Calculated properties

Formula & Symmetry & Functional & Minimum distance from Ti to its nearest neighbors [angstrom] & Longest center-to-vertex distance in the Ti coordination polyhedron [angstrom] \\
\hline
monoclinic WTi$_3$Si$_2$Ge$_2$ & Pm & DFT-r2SCAN & 2.643 & 3.055 \\
monoclinic Hf$_2$TiN$_3$ & C2/m & DFT-PBEsol & 2.125 & 2.275 \\
monoclinic ordered Zr$_{0.5}$Ti$_{0.5}$N & P2/m & DFT-PBEsol & 2.116 & 2.181 \\
monoclinic Ti$_2$TaVC$_4$ & C2/m & DFT-PBEsol & 2.120 & 2.189 \\
monoclinic HfZrTi$_2$Si$_2$Ge$_2$ & Pm & DFT-r2SCAN & 2.573 & 2.908 \\
monoclinic Ti$_3$Ni$_3$Al$_2$ & Pm & DFT-PBEsol & 2.484 & 3.111 \\
monoclinic barium dititanate & C2 & DFT-PBEsol & 1.724 & 2.154 \\
Ti2CrN3 & C2/m & DFT-PBEsol & 2.058 & 2.108 \\
monoclinic TiV$_2$NbO$_8$ & Pm & DFT-PBE & 1.875 & 1.974 \\
monoclinic HfZr$_2$TiO$_8$ & Cm & DFT-r2SCAN & 1.929 & 2.032 \\